{"compound": "(-111)-oriented monoclinic HfO2 after surface hydroxylation (2.3 × 10¹⁴ terminal and 2.3 × 10¹⁴ bridging OH groups/cm²)", "system": "C atom (bonded to 2 H, C and Ru, and to Hf of the surface) of intact adsorbed (2,4-dimethylpentadienyl)(ethylcyclopentadienyl)ruthenium, coverage 0.76 × 10¹⁴ cm⁻²", "method": "r²SCAN ΔSCF on r²SCAN+rVV10 geometries", "remark": "its lab check passed, but had no case like this", "core-level C 1s binding energy (from the vacuum level of the adsorbate-free surface, calibrated to one measured line) [eV]": 288.88}
{"compound": "α-cristobalite SiO2(101) with 4.9 single silanols per nm²", "system": "C atom (in a molecule with no bond to the surface; bonded to 3 H and C) of intact adsorbed butanal, coverage 0.61 per nm²", "method": "PBEsol ΔSCF on r²SCAN+rVV10 geometries", "remark": "its lab check passed, but had no case like this; at best metastable, as a reacted form is lower", "core-level C 1s binding energy (from the vacuum level of the adsorbate-free surface, calibrated to one measured line) [eV]": 290.42}
{"compound": "adsorbate-free Ru(0001)", "system": "C atom (bonded to 3 C, and to Ru of the surface) of intact adsorbed benzaldehyde, coverage 0.99 × 10¹⁴ cm⁻²", "method": "r²SCAN ΔSCF on r²SCAN+rVV10 geometries", "remark": "its lab check passed, but had no case like this", "core-level C 1s binding energy (from the Fermi level, calibrated to one measured line) [eV]": 284.75}
{"compound": "bare NiSi (010) substrate (Pnma axes, b < a, c)", "system": "C atom (in CH3; bonded to 3 H, and to Si of the surface; one of 2 alike) of reacted InMe3 (split into CH3In (on Ni and Si) and 2 × CH3 (on Si)), coverage 0.89 × 10¹⁴ cm⁻²", "method": "r²SCAN ΔSCF on r²SCAN+rVV10 geometries", "remark": "its lab check passed, but had no case like this; the thin slab distorts; the surface is metastable, as it has a lower form; other products may be lower", "core-level C 1s binding energy (from the Fermi level, calibrated to one measured line) [eV]": 283.58}
{"compound": "bare, unpassivated amorphous InGaZnO4", "system": "C atom (bonded to O and 2 C) of intact adsorbed hexafluoroacetylacetone (enol), coverage 0.86 × 10¹⁴ cm⁻²", "method": "PBEsol ΔSCF on r²SCAN+rVV10 geometries", "remark": "its lab check passed, but had no case like this; one small patch, and a learned potential made the glass; at best metastable, as a reacted form is lower; a bond of the surface opens", "core-level C 1s binding energy (from the vacuum level of the adsorbate-free surface, calibrated to one measured line) [eV]": 292.68}
{"compound": "bare (001) surface of C54-TiSi2", "system": "C atom (in C2H5; bonded to 2 H and C, and to Si of the surface) of reacted GaEt3 (split into C4H10Ga (on Si and Ti) and C2H5 (on Si and Ti)), coverage 0.64 × 10¹⁴ cm⁻²", "method": "r²SCAN ΔSCF on r²SCAN+rVV10 geometries", "remark": "its lab check passed, but had no case like this; the thin slab distorts; the surface is metastable, as it has a lower form; other products may be lower", "core-level C 1s binding energy (from the Fermi level, calibrated to one measured line) [eV]": 284.25}
{"compound": "bare Mo(110)", "system": "C atom (bonded to H, 2 C and Mo, and to Mo of the surface; C-C 1.44 to 1.48 Å, C-Mo 2.40 Å, C-surface Mo 2.55 Å; one of 2 alike) of intact adsorbed Mo(C6H6)2, coverage 0.89 per nm²", "method": "RPBE ΔSCF on r²SCAN+rVV10 geometries", "remark": "its lab check passed, but had no case like this; partly dissociated, with a bond stretched by over 18%; at best metastable, as a reacted form is lower", "core-level C 1s binding energy (from the Fermi level, calibrated to one measured line) [eV]": 284.46}
{"compound": "amorphous Al2O3 surface at a coverage of 7.2 F atoms per nm²", "system": "C atom (bonded to 3 H and Si; one of 3 alike) of intact adsorbed SiMe3Cl, coverage 0.90 × 10¹⁴ cm⁻²", "method": "PBEsol ΔSCF on r²SCAN+rVV10 geometries", "remark": "its lab check passed, but had no case like this; one small patch, and a learned potential made the glass; the surface is metastable, as it has a lower form", "core-level C 1s binding energy (from the vacuum level of the adsorbate-free surface, calibrated to one measured line) [eV]": 290.31}
{"compound": "(NH2 + H)/Si(100)-(2×1) (one pair per dimer, all NH2 on one side of the row)", "system": "C atom (in C5H8O2; bonded to H and 2 C) of reacted acetylacetone (enol) (inserted into a surface Si-Si bond), coverage 0.85 × 10¹⁴ cm⁻²", "method": "HSE06 ΔSCF on r²SCAN+rVV10 geometries", "remark": "other products may be lower", "core-level C 1s binding energy (from the vacuum level of the adsorbate-free surface, calibrated to one measured line) [eV]": 288.26}
{"compound": "adsorbate-free Co(0001)", "system": "C atom (in C5H5Mg; bonded to H, 2 C and Mg; one of 5 alike) of reacted MgCp2 (split into C5H5Mg (on Co) and C5H5 (on Co)), coverage 1.19 × 10¹⁴ cm⁻²", "method": "r²SCAN ΔSCF on r²SCAN+rVV10 geometries", "remark": "its lab check passed, but had no case like this; other products may be lower; the hole is probably overscreened in this small cell; a charge-transfer final state, so the main line may lie higher", "core-level C 1s binding energy (from the Fermi level, calibrated to one measured line) [eV]": 284.57}
{"compound": "hydroxylated monoclinic ZrO2(-111), with 4.5 bridging OH per nm²", "system": "C atom (bonded to 2 C and O) of intact adsorbed acetylacetone (enol), coverage 0.75 per nm²", "method": "PBEsol ΔSCF on r²SCAN+rVV10 geometries", "remark": "its lab check passed, but had no case like this; at best metastable, as a reacted form is lower; a bond of the surface opens", "core-level C 1s binding energy (from the vacuum level of the adsorbate-free surface, calibrated to one measured line) [eV]": 291.56}
{"compound": "adsorbate-free Ir(111)", "system": "C atom (in C2H5; bonded to 3 H and C; one of 2 alike) of the adsorbed product of the step ZnEt* → Zn* + Et* (earlier: ZnEt2 dissociates at its bond to Et), coverage 0.98 × 10¹⁴ cm⁻²", "method": "PBEsol ΔSCF on r²SCAN+rVV10 geometries", "remark": "its lab check passed, but had no case like this; the product may have lower forms", "core-level C 1s binding energy (from the Fermi level, calibrated to one measured line) [eV]": 283.64}
{"compound": "gaseous trimethoxy(phenyl)silane (SiPh(OMe)3)", "system": "C atom (bonded to H and 2 C; C-C 1.39 to 1.40 Å; one of 2 alike), isolated molecule", "method": "r²SCAN ΔSCF on r²SCAN+rVV10 geometries", "core-level C 1s binding energy (from the vacuum level, calibrated to one measured line) [eV]": 290.06, "core-level C 1s binding-energy shift (relative to C bonded to 4 H in gaseous CH4) [eV]": -0.78, "initial-state part of the C 1s shift (relative to C bonded to 4 H in gaseous CH4) [eV]": 0.78, "final-state (screening) part of the C 1s shift (relative to C bonded to 4 H in gaseous CH4) [eV]": -1.56}